Calculations on a neutral zinc-on-tin antisite defect (4-fold site) in tetragonal CaZn2Sn2 (P4/nmm, No. 129) (supercell size: 30 atoms) with DFT (LDA) yield a density of states within about 0.4 eV of the Fermi level of 0.251 states/eV per atom.
Calculations on a neutral silver vacancy defect in trigonal NiAgAl3 (P3m1, No. 156) (supercell size: 45 atoms) with optB88-vdW yield a density of states within about 0.4 eV of the Fermi level of 0.227 states/eV per atom.
With DFT (LDA), we obtain for Co substituting for Ni (site 1 of 4) in Mn2Fe5Ni7 (P4/mmm) (14.3% Co) a density of states within about 0.4 eV of the Fermi level of 1.223 states/eV per atom, a spin polarisation near the Fermi level of -1.60 %, a net spin moment of the cell of 16.21 μB and a largest spin moment on one atom of 2.389 μB.
Calculations on a copper dopant on an aluminum site (6-fold site) in delta-Al3Ni2 (1-in-18 replacement) with AM05 yield a density of states within about 0.4 eV of the Fermi level of 0.342 states/eV per atom.
Calculations on orthorhombic Mg5AuZn2 (Fmmm, No. 69) with DFT-HSE06 yield a density of states within about 0.4 eV of the Fermi level of 0.270 states/eV per atom.
With DFT-HSE06, we obtain for trigonal NbWS3Se (P3m1, No. 156) a density of states within about 0.4 eV of the Fermi level of 0.322 states/eV per atom.
Calculations on rhombohedral SrPd2Bi (R-3m, No. 166) with DFT-PBEsol (remark: doubtful) yield a density of states within about 0.4 eV of the Fermi level of 0.472 states/eV per atom.
Calculations on a silver dopant on an antimony site (site 3 of 3) in delta-Sb2Te (16.7% Ag doping) with r2SCAN+rVV10+SOC yield a density of states within about 0.4 eV of the Fermi level of 0.506 states/eV per atom.
Calculations on monoclinic YCuAl2 (C2/m, No. 12) with DFT-r2SCAN yield a density of states within about 0.4 eV of the Fermi level of 0.487 states/eV per atom.
Calculations on a neutral indium vacancy defect (site 2 of 8) in monoclinic In8N5P3 (Pm, No. 6) (supercell size: 32 atoms) with DFT-r2SCAN (remark: doubtful: a label or description may not fit the structure that was computed) yield a density of states within about 0.4 eV of the Fermi level of 0.136 states/eV per atom.
Calculations on a copper dopant on an iridium site in tetragonal ZrIrRhIn (I-4m2, No. 119) (1-in-8 replacement) with DFT-HSE06 yield a density of states within about 0.4 eV of the Fermi level of 0.271 states/eV per atom.
Calculations on a cobalt dopant on an iron site in tetragonal V5MoFe2 (I4/mmm, No. 139) (25% Co doping) with AM05 yield a density of states within about 0.4 eV of the Fermi level of 0.977 states/eV per atom, a spin polarisation near the Fermi level of 6.17 %, a net spin moment of the cell of 0.798 μB and a largest spin moment on one atom of 0.470 μB.
With DFT (LDA), we obtain for rhombohedral Bi4As3 (R-3m, No. 166) (remark: doubtful) a density of states within about 0.4 eV of the Fermi level of 0.496 states/eV per atom.
With DFT-PBEsol, we obtain for a neutral Sn vacancy in La5Ag2Sn (I4/mcm) (32-atom cell) a density of states within about 0.4 eV of the Fermi level of 1.280 states/eV per atom.
Calculations on monoclinic LuScMn3FeC4 (C2, No. 5) with DFT-r2SCAN yield a density of states within about 0.4 eV of the Fermi level of 0.547 states/eV per atom and an energy of mixing from LuScMn4C4 and LuScFe4C4 in the F222 structure of -7.332 meV/atom.
Calculations on cubic SrNiO3 (strontium nickelate) (Pm-3m, No. 221) with DFT-HSE06 (remark: doubtful) yield a density of states within about 0.4 eV of the Fermi level of 0.258 states/eV per atom and a largest spin moment on one atom of 1.024 μB.
With DFT-HSE06, we obtain for tetragonal Sr4Au3Bi (I4/mmm, No. 139) a density of states within about 0.4 eV of the Fermi level of 0.430 states/eV per atom.
Calculations on a neutral Ge-on-Sc antisite (site 3 of 3) in Sc5GeSe5 (P-1) (33-atom cell) with DFT-HSE06 yield a density of states within about 0.4 eV of the Fermi level of 0.169 states/eV per atom.
With DFT-r2SCAN, we obtain for a neutral silver vacancy defect in orthorhombic Mg4La2PtAg (Amm2, No. 38) (supercell size: 32 atoms) a density of states within about 0.4 eV of the Fermi level of 0.600 states/eV per atom.
Calculations on a nitrogen dopant on a carbon site in tetragonal LuB2C2 (P4/mbm, No. 127) (12.5% N doping) with DFT-PBEsol yield a density of states within about 0.4 eV of the Fermi level of 0.169 states/eV per atom.
With DFT-HSE06, we obtain for a neutral rhodium vacancy defect in tetragonal RhPtCu2 (P4/mmm, No. 123) (supercell size: 32 atoms) a density of states within about 0.4 eV of the Fermi level of 0.824 states/eV per atom.
Calculations on a scandium dopant on a titanium site in C11b Ti2Pd (1-in-18 replacement) with DFT-r2SCAN yield a density of states within about 0.4 eV of the Fermi level of 0.705 states/eV per atom.
Calculations on monoclinic Sc2Pd5Au5 (C2/m, No. 12) with DFT-HSE06 yield a density of states within about 0.4 eV of the Fermi level of 0.248 states/eV per atom.
Calculations on hexagonal SrPd3Cu2 (P6/mmm, No. 191) with DFT-HSE06 yield a density of states within about 0.4 eV of the Fermi level of 0.225 states/eV per atom.